Computed values

r2SCAN predicts that an O atom (bonded to 2 In and 1 Ga; 2.40 Å from the defect) at interstitial H (charge -1; as H on metal; nearest metals Ga at 1.5 Å, In at 3.0 Å, Ga at 3.2 Å, Ga at 3.4 Å and Ga at 3.5 Å) in InGaZnO<sub>4</sub> (amorphous, low density, 4.75 g/cm³) (remark: such values missed their lab check; a learned potential made the glass; usually not the lowest form at this charge) has a ¹⁷O quadrupolar coupling constant C_Q of 3.47 MHz and an asymmetry parameter η of the electric field gradient tensor of 0.38.